Simulation summary

Compound	Case	Functional	Remark	Nearest Si neighbour distance from the H solute [Å]	Q_Bader(H solute) [e]	μ_Hirshfeld(H solute) [Bohr magnetons]	Voronoi volume of the H solute [Å³]
interstitial H at the Σ3 (111)[1-10] symmetric tilt grain boundary in diamond-cubic Si	most stable site, charge +1, one solute atom per 1.16 nm²	DFT (r2SCAN)	no finite-size charge correction	1.59	-0.76	0.00	18.8